Simulation summary

## (001)-oriented intermetallic Mg$_{5}$Pd$_{6}$Sn surface (space group P2/m), 13.2 Å film
r2SCAN+rVV10 results
surface energy γ: 1.4 J/m^2

## HfIr5Al4 (space group P4/mmm), (110) surface, 6.3 Å film
BEEF-vdW results
remark: doubtful: it includes the strain energy of another functional's geometry
surface energy γ: 2.2 J/m^2

## barium zinc chloride (BaZnCl$_{4}$) (space group Pbcn), (001) surface plane, 6.8 Å film
r2SCAN+D4 results
surface energy γ: 0.2 J/m^2

## Au2Cu3 (space group R-3m), (0001) surface, 7.1 Å film
HSE results
remark: doubtful: it includes the strain energy of another functional's geometry
surface energy γ: 1.2 J/m^2
experiment: Cu0.6Au0.4 (alloy): mean surface energy 0.93 J/m² (1123 K)

## lanthanum oxide (LaO$_{2}$) (space group P-1), (010) surface plane, 12.7 Å film
HSE results
remark: doubtful: it includes the strain energy of another functional's geometry
surface energy γ: 0.5 J/m^2

## potassium lithium thallium antimonide (KLiTlSb) (space group R3m), (11-20) surface plane, 4.7 Å film
N12 results
remark: doubtful: it includes the strain energy of another functional's geometry
surface energy γ: 0.3 J/m^2

## indium titanium fluoride (InTiF$_{5}$) (space group Imm2), (010) surface plane, 8.9 Å film
r²SCAN results
remark: doubtful: it includes the strain energy of another functional's geometry
surface energy γ: 0.0 J/m^2

## (100)-oriented intermetallic Co$_{5}$NiAl$_{6}$ surface (space group P2/m), 12.0 Å film
PET-OMAD-S (machine-learned potential) results
surface energy γ: 2.2 J/m^2

## yttrium zirconium germanide (YZrGe) (space group P4/nmm), (100) surface plane, 12.4 Å film
HSE12s results
remark: doubtful: it includes the strain energy of another functional's geometry
surface energy γ: 1.6 J/m^2

## vanadium hafnium tantalum oxide (VHfTaO$_{6}$) (space group P4$_{2}$nm), (100) surface plane, 9.5 Å film
r²SCAN results
surface energy γ: 1.4 J/m^2

## (110)-oriented anti-rutile Ti$_{2}$N surface, 3.5 Å film
BEEF-vdW results
remark: doubtful: it includes the strain energy of another functional's geometry
surface energy γ: 2.4 J/m^2

## (110)-oriented intermetallic MgLa$_{2}$Zn surface (space group Fm-3m), 5.4 Å film
HSE results
remark: doubtful: it includes the strain energy of another functional's geometry
surface energy γ: 0.8 J/m^2

## Ti3PdNi2 (space group P4/mmm), (110) surface, 7.9 Å film
HSE results
remark: doubtful: it includes the strain energy of another functional's geometry
surface energy γ: 1.6 J/m^2

## sodium lithium zinc telluride (NaLiZnTe$_{2}$) (space group P3m1), (11-20) surface plane, 13.3 Å film
MS-B86bl results
remark: doubtful: it includes the strain energy of another functional's geometry
surface energy γ: 0.2 J/m^2

## (001)-oriented intermetallic Sc$_{3}$Zr$_{2}$Co$_{2}$ surface (space group C2/m), 22.3 Å film
BEEF-vdW results
remark: doubtful: it includes the strain energy of another functional's geometry
surface energy γ: 1.5 J/m^2

## tantalum molybdenum nitride (TaMoN$_{2}$) (space group P-3m1), (11-20) surface plane, 5.7 Å film
MACE-MPA-0 (machine-learned potential) results
surface energy γ: 1.9 J/m^2

## zirconium carbide (Zr$_{3}$C) (space group R-3m), (11-20) surface plane, 6.5 Å film
GGA-PBEsol results
surface energy γ: 2.2 J/m^2

## (0001)-oriented intermetallic ScZr$_{3}$In$_{3}$ surface (space group P6$_{3}$/m), 7.3 Å film
r2SCAN+rVV10 results
surface energy γ: 1.4 J/m^2

## (001)-oriented Rb$_{2}$TcBr$_{2}$I$_{4}$ surface (space group C2/m), 18.9 Å film
GGA-PBEsol results
remark: doubtful: a label or description may not fit the structure that was computed
surface energy γ: 0.1 J/m^2

## cesium cobalt oxide (CsCo$_{3}$O$_{6}$) (space group C2/m), (100) surface plane, 9.4 Å film
r2SCAN+rVV10 results
remark: doubtful: it includes the strain energy of another functional's geometry
surface energy γ: 1.1 J/m^2

## hafnium gallium carbide (Hf$_{10}$Ga$_{6}$C) (space group P-31m), (11-20) surface plane, 7.9 Å film
r²SCAN results
surface energy γ: 2.1 J/m^2

## (110)-oriented CsCl-type VRu surface, 6.3 Å film
rVV10 results
remark: doubtful: it includes the strain energy of another functional's geometry
surface energy γ: 2.5 J/m^2

## (11-20)-oriented MgY$_{2}$GeO$_{6}$ surface (space group R-3), 10.8 Å film
HSE results
surface energy γ: 1.1 J/m^2

## CaZnSbH (space group R-3m), (11-20) surface, 4.3 Å film
MACE-MPA-0 (machine-learned potential) results
surface energy γ: 0.4 J/m^2